Within GFN1-xTB (tight binding), PdCu7 [Pmm2] is found to have a lowest optical phonon at the zone centre (negative if imaginary) of 45.93 cm⁻¹. Within DFT (PBEsol), tetragonal LaRuSi [P4/nmm, no. 129] ((001) biaxial strain, ε<sub>∥</sub> = -4.5%, ε<sub>⊥</sub> = 0) is found to have a lowest optical phonon at the zone centre (negative if imaginary) of 103.3 cm⁻¹. MgSnN2 [R3m] was studied in AM05, where its lowest optical phonon at the zone centre (negative if imaginary) equals 118.5 cm⁻¹. Within DFT (PBE), monoclinic SbBO<sub>3</sub> [P2<sub>1</sub>/m, no. 11] is found to have a lowest optical phonon at the zone centre (negative if imaginary) of -98.52 cm⁻¹. Within DFT (PBEsol), AlB2 [P6/mmm] (+0.75% biaxial strain in the (10-10) plane) is found to have a lowest optical phonon at the zone centre (negative if imaginary) of 284.0 cm⁻¹. Within DFT (PBE), a 2D slab of Ga<sub>2</sub>SeTe<sub>2</sub> (keeping the Sc<sub>2</sub>SeTe<sub>2</sub> lattice) is found to have a lowest optical phonon at the zone centre (negative if imaginary) of -119.5 cm⁻¹. Within DFT (PBE), tetragonal ordered CeSn<sub>0.5</sub>Si<sub>0.5</sub>O<sub>4</sub> [I-4m2, no. 119] (biaxial ε<sub>∥</sub> = -2%, (110) plane) is found to have a lowest optical phonon at the zone centre (negative if imaginary) of 74.95 cm⁻¹. Within SevenNet-0 (machine-learned potential), SrYbMg4Bi4 [C2/m] is found to have a lowest optical phonon at the zone centre (negative if imaginary) of 25.50 cm⁻¹. Within PET-OMat-S (machine-learned potential), rhombohedral MgY<sub>4</sub>ScRh<sub>2</sub> [R-3m, no. 166] is found to have a lowest optical phonon at the zone centre (negative if imaginary) of -36.64 cm⁻¹. rhombohedral ordered Cs<sub>0.5</sub>Na<sub>0.5</sub>F [R-3m, no. 166] (biaxial ε<sub>∥</sub> = +1.5%, (0001) plane) was studied in DFT (PBE), where its lowest optical phonon at the zone centre (negative if imaginary) equals 62.05 cm⁻¹, its mean electronic relative permittivity equals 2.216, its long-wavelength refractive index (mean over directions) equals 1.489 and its birefringence (extraordinary less ordinary index) equals -0.024. cubic LiZnN (lithium zinc nitride) [F-43m, no. 216] was studied in DFT-LDA, where its lowest optical phonon at the zone centre (negative if imaginary) equals 356.8 cm⁻¹. Within DFT (PBE), SiC [P63/mmc] (+2% uniaxial strain along [11-20], other dimensions held) is found to have a lowest optical phonon at the zone centre (negative if imaginary) of 109.5 cm⁻¹.